Pb2ZrTiO6 [P4/mmm] was studied in GGA-PBEsol, where its stiffness matrix element C13 equals 106.2 GPa, its stiffness matrix element C33 equals 316.5 GPa, its stiffness matrix element C44 equals 78.00 GPa, its Hill-averaged Poisson ratio equals 0.286, its longitudinal sound velocity vl (polycrystalline) equals 6.021 km/s and its vt (polycrystal) equals 3.296 km/s.

Within GGA-PBEsol, Mn6AgAlC2 [P4/mmm, No. 123] is found to have a stiffness matrix element C13 of 93.71 GPa, a stiffness matrix element C33 of 360.6 GPa, a stiffness matrix element C44 of 83.69 GPa and a largest on-site spin moment of 2.587 μB.

Within GGA-PBE, Al6P5N [P31m, No. 157] is found to have a stiffness matrix element C13 of 42.98 GPa, a stiffness matrix element C33 of 188.9 GPa, a stiffness matrix element C44 of 41.32 GPa, a Hill-averaged Poisson ratio of 0.264, an estimated Vickers hardness (empirical correlation) of 7.596 GPa and a longitudinal sound velocity vl (polycrystalline) of 8.056 km/s.

SiSSe [P3m1] (on the lattice of GeSSe) was studied in PBE+D3(BJ), where its stiffness matrix element C13 equals 5.06 GPa, its stiffness matrix element C33 equals 24.98 GPa, its stiffness matrix element C44 equals 13.22 GPa and its Hill-averaged Poisson ratio equals 0.168.